Calculated properties

Q: What does PET-OMAD-S (machine-learned potential) give for MnP-type NiSi in Pnma (+1% biaxial strain in the (100) plane)?
A: The lowest ω_opt(Γ) (< 0 if imaginary) is 145.6 cm-1.

Task: estimate the PET-OMat-S (machine-learned potential) result for CaAgSn3 in I4mm.
Answer: lowest ω_opt(Γ) (< 0 if imaginary) 18.74 cm-1

Q: What does r2SCAN meta-GGA give for HgZn₄SeTe₄ in Cm (+1.5% biaxial strain in the (001) plane, other dimensions held)?
A: The lowest ω_opt(Γ) (< 0 if imaginary) is 28.07 cm-1.

Q: What does GGA-PBEsol give for Hg₃Ag in Cmmm?
A: The lowest ω_opt(Γ) (< 0 if imaginary) is 31.55 cm-1.